| compound | symmetry | case | functional | remark | result |
|---|---|---|---|---|---|
| monoclinic HfO2 | No. 14 | C substituting for O next to a Li interstitial defect (C_O–Li_i), most stable geometry for each charge state | DFT-r2SCAN | not checked against measurements | lowest eigenvalue of the elastic dipole tensor in charge state +1, with the Fermi level at the VBM (positive for lattice expansion) 0.7 eV; middle of the three eigenvalues of the elastic dipole P, charge state q = +1, Fermi level pinned at the VBM, P > 0 for expansion 13.4 eV; largest principal value of the elastic dipole tensor in charge state +1 with the Fermi level at the VBM (positive for lattice expansion) 21.1 eV |
| alpha-quartz SiO2 | P3221 | C on O's site, in its lowest form at each charge | DFT-r2SCAN | not checked against measurements | lowest eigenvalue of the elastic dipole tensor in charge state -2, with the Fermi level at the VBM (positive for lattice expansion) -3.1 eV; middle of the three eigenvalues of the elastic dipole P, charge state q = -2, Fermi level pinned at the VBM, P > 0 for expansion 1.6 eV; largest principal value of the elastic dipole tensor in charge state -2 with the Fermi level at the VBM (positive for lattice expansion) 5.1 eV |
| 4H-SiC | - | As substituting for Si next to a vacant Si site (AsSi–VSi), most stable configuration on the diffusion path | DFT-HSE06 | a rival form or path lies close; not checked against measurements | lowest eigenvalue of the elastic dipole tensor in charge state +1, with the Fermi level at the VBM (positive for lattice expansion) -28.8 eV; middle of the three eigenvalues of the elastic dipole P, charge state q = +1, Fermi level pinned at the VBM, P > 0 for expansion -2.0 eV; largest principal value of the elastic dipole tensor in charge state +1 with the Fermi level at the VBM (positive for lattice expansion) 1.9 eV |
| sapphire (Al2O3) | - | F substituting for O next to a vacant O site (FO–VO), most stable geometry for each charge state | DFT-r2SCAN | not checked against measurements | lowest eigenvalue of the elastic dipole tensor in charge state +1, with the Fermi level at the VBM (positive for lattice expansion) -4.4 eV; middle of the three eigenvalues of the elastic dipole P, charge state q = +1, Fermi level pinned at the VBM, P > 0 for expansion 0.0 eV; largest principal value of the elastic dipole tensor in charge state +1 with the Fermi level at the VBM (positive for lattice expansion) 6.9 eV |
| 2H-AlN | - | Zr substituting for Al next to a H interstitial defect (Zr_Al–H_i), most stable geometry for each charge state | DD-r2SCAN | not checked against measurements | minimum principal component of the elastic dipole tensor for q = 0 (positive = expansive) 14.0 eV; middle principal value of the elastic dipole tensor P_ij at q = 0 (positive = expands the crystal) 14.7 eV; highest principal component of the elastic dipole tensor, P_max (charge state 0, positive for expansion of the host) 19.0 eV |
| c-Si | - | Mn interstitial defect (Mn_i), most stable geometry for each charge state | DFT-HSE06 | - | minimum principal component of the elastic dipole tensor for q = 0 (positive = expansive) 1.5 eV; middle principal value of the elastic dipole tensor P_ij at q = 0 (positive = expands the crystal) 1.5 eV; highest principal component of the elastic dipole tensor, P_max (charge state 0, positive for expansion of the host) 3.6 eV |
| monoclinic Ga2O3 | - | F substituting for O next to a vacant Ga site (FO–VGa), most stable geometry for each charge state | DFT-HSE06 | the supercell may bias an open shell's anisotropy; not checked against measurements | minimum principal component of the elastic dipole tensor for q = 0 (positive = expansive) -8.3 eV; middle principal value of the elastic dipole tensor P_ij at q = 0 (positive = expands the crystal) 0.2 eV; highest principal component of the elastic dipole tensor, P_max (charge state 0, positive for expansion of the host) 4.3 eV |
| monoclinic ZrO2 | No. 14 | F substituting for O next to a vacant O site (FO–VO), most stable geometry for each charge state | DFT-HSE06 | not checked against measurements | lowest eigenvalue of the elastic dipole tensor in charge state -1, with the Fermi level at the VBM (positive for lattice expansion) -3.0 eV; middle of the three eigenvalues of the elastic dipole P, charge state q = -1, Fermi level pinned at the VBM, P > 0 for expansion 0.6 eV; largest principal value of the elastic dipole tensor in charge state -1 with the Fermi level at the VBM (positive for lattice expansion) 8.4 eV |